First-principles data

With vdW-DF, we obtain for the Mg4Sb2O(001) surface (No. 139) (slab thickness = 7.2 Å) (remark: doubtful: it includes the strain energy of another functional's geometry) a surface energy of 0.49 J/m2.